Simulation summary

Calculations on A15 Nb3Ir with PBEsol yield a density of states within about 0.2 eV of the Fermi level of 0.682 states/eV per atom. Calculations on PtCu3Sn4 in P2/m with PBEsol yield a density of states within about 0.2 eV of the Fermi level of 0.331 states/eV per atom.